First-principles data

Sc₃Zn₃O (#227) / r2SCAN meta-GGA / magnetic moment: 0.0 μB per atom
K₄P₃(010) (#63) / r2SCAN meta-GGA / surface energy γ: 0.3 J m⁻²
NdNiGe₃ (#65) / r2SCAN meta-GGA (remark: 4f levels left out) / calculated VBM–CBM gap: 0.0 eV
Ti₂Te(201) (#62) / r2SCAN meta-GGA / surface energy γ: 1.1 J m⁻²
Er₂ZnS₄ (#62), Sr on the Er site (Sr_Er) / the study of a defect (r2SCAN, against HSE06's band edges) / defect formation enthalpy at mid-gap EF under the growth conditions most favourable to the defect: 0.36 eV / ΔHf of the defect at EF = E_VBM + Eg/2 on its energetically preferred site, in its most favorable growth limit: 0.36 eV
Ti₃SnN₂ (#194) / r2SCAN meta-GGA / average volume per atom: 13 Å³/atom
Ag2GeSeS2 (Cmc21) / r2SCAN meta-GGA / calculated VBM–CBM gap: 0.8 eV
La₈Sc₇SbO₂₄(203̄) (#2) / r2SCAN meta-GGA / surface energy γ: 0.9 J m⁻²
wurtz-stannite Ag₂CdGeS₄ / r2SCAN+rVV10, harmonic / lowest optical phonon frequency ω_opt(Γ) in r2SCAN (< 0 if imaginary): 27 cm-1 / maximum Γ-point phonon frequency ω_max (r²SCAN, no non-analytic term correction): 391 cm-1 / softest cell-doubling zone-boundary phonon in r2SCAN (imaginary frequencies given as negative): 24 cm-1 / phonon ω_min (r2SCAN, negative if imaginary, else 0): 0 cm-1 / maximum phonon energy ħω_max (r²SCAN): 409 cm-1 / ⟨ωph⟩ (r2SCAN): 184 cm-1
BaCaLaBiO6 (P42/nnm) / r2SCANh / enthalpy of formation: -2.6 eV/atom
Fe₃Co₄Al (#123) / r2SCAN meta-GGA / maximum local magnetic moment: 3.07 Bohr magnetons / μ0M: 1.91 T / absolute spin polarisation at the Fermi level: 75 % / E(lowest non-FM order) − E(FM): 250 meV per magnetic atom
Sn₂Te₅ (#12), H interstitial (Hᵢ) / the study of a defect (r2SCAN+rVV10, against HSE06's band edges) / defect formation enthalpy at mid-gap EF under the growth conditions most favourable to the defect: 1.56 eV